As in place of one Ru atom 4.6 Å below the Ru(10-10) surface by RPBE on rescaled rev-vdW-DF2 geometries (remark: the same calculation in rev-vdW-DF2 missed its lab check on pure metals) => As-on-Ru defect formation energy E_f (chemical potentials: gas-phase AsH3 − 3/2 H2 for As, elemental solid for Ru) 0.53 eV
one In atom filling a single Sc vacancy 0.2 Å beneath the Al/Sc-terminated (111) facet of Al3Sc, relaxed In position: off-site by rev-vdW-DF2 (remark: this method missed its lab check on pure metals) => In-on-Sc defect formation energy E_f (chemical potentials: gas-phase InH3 − 3/2 H2 for In, elemental solid for Sc) -0.66 eV, segregation energy E_seg with respect to the same type of site at a depth of 4.9 Å (negative if this site is favoured) -2.00 eV
Ir(100) slab with a single Si-for-Ir substitution at 1.8 Å depth by BEEF-vdW on rescaled rev-vdW-DF2 geometries (remark: the same calculation in rev-vdW-DF2 missed its lab check on pure metals; the real surface reconstructs, unlike this one) => E_f(Si_Ir) with respect to solid Si and Ir -0.53 eV, segregation energy E_seg with respect to the same type of site at a depth of 3.8 Å (negative if this site is favoured) -0.33 eV
Cu(100) slab with a single P-for-Cu substitution at 1.8 Å depth by r2SCAN+rVV10 on rescaled rev-vdW-DF2 geometries (remark: the same calculation in rev-vdW-DF2 missed its lab check on pure metals) => P-on-Cu defect formation energy E_f (chemical potentials: gas-phase PH3 − 3/2 H2 for P, elemental solid for Cu) 0.05 eV, segregation energy E_seg with respect to the same type of site at a depth of 5.4 Å (negative if this site is favoured) 0.16 eV
W in place of one Pt atom 4.0 Å below the Si-terminated PtSi(011) surface, axes b < a < c by r2SCAN+rVV10 on rescaled rev-vdW-DF2 geometries (remark: the same calculation in rev-vdW-DF2 missed its lab check on pure metals) => E_f(W_Pt) with respect to solid W and Pt 1.58 eV
one C atom filling a single Ru vacancy 4.2 Å beneath the Al/Ru-terminated (110) facet of RuAl, relaxed C position: off-site by RPBE on rescaled rev-vdW-DF2 geometries (remark: the same calculation in rev-vdW-DF2 missed its lab check on pure metals) => C-on-Ru formation energy E_form (chemical potentials: gas-phase CH4 − 2 H2 for C, elemental solid for Ru) 4.22 eV
substitutional In on one Si site 1.9 Å below the Si-terminated TaSi2(10-12) surface by rev-vdW-DF2 (remark: this method missed its lab check on pure metals) => In-on-Si defect formation energy E_f (chemical potentials: gas-phase InH3 − 3/2 H2 for In, elemental solid for Si) 0.11 eV, segregation energy E_seg with respect to the same type of site at a depth of 4.2 Å (negative if this site is favoured) 0.25 eV
Rh(111) slab with a single Pt-for-Rh substitution at 2.2 Å depth by RPBE on rescaled rev-vdW-DF2 geometries (remark: the same calculation in rev-vdW-DF2 missed its lab check on pure metals) => E_f(Pt_Rh) with respect to solid Pt and Rh 0.00 eV, segregation energy E_seg with respect to the same type of site at a depth of 4.3 Å (negative if this site is favoured) 0.07 eV